formula, space group, system, functional, remark, result
CdAt2, No. 166, "freestanding sheet, 1-layer slab", GGA-PBEsol, -, calculated minimum direct band gap 1.941 eV
elpasolite AlLiK2H6, -, "neutral H vacancy defect (VH), periodic cell with 40 atoms", HSE, -, calculated maximum gap around the Fermi energy 1.858 eV; calculated ε(lowest unoccupied) − ε(highest occupied) 1.063 eV; net spin magnetisation per cell 1 μ_B; maximum local spin moment 0.072 μ_B
RhRu4Ti5, No. 123, "(110) surface plane, film thickness 6.5 Å", PET-OMAD-S (machine-learned potential), -, E_surf 2.45 J m⁻²
Ir2Ti, No. 65, "(010) surface plane, film thickness 5.9 Å", r²SCAN, -, WF 5.12 eV
Y2Ge, No. 157, "neutral Y vacancy defect (VY) (12-fold site), supercell size: 27 atoms, chemical potential limit: Y-rich", OFR2, doubtful: it includes the strain energy of another functional's geometry, ΔE_f 1.61 eV
CrLiBr4, No. 10, "freestanding sheet, N = 2 layers", LDA+U, -, harmonic average of the effective mass of holes over crystal directions 0.823 m_e; maximum local spin moment 3.204 μ_B
Al2Au7Mg, No. 139, -, PET-MAD-S 1.6 (machine-learned potential), -, enthalpy of formation -0.34 eV atom⁻¹
molybdenum diphosphide, No. 4, -, r²SCAN, -, unit-cell parameter a 3.165 Å; lattice constant b 4.997 Å; unit cell dimension c 5.815 Å; ρ 5.925 g/cc; average distance from each atom to its closest neighbor 2.263 Å; mean shortest distance from P to any other atom 2.153 Å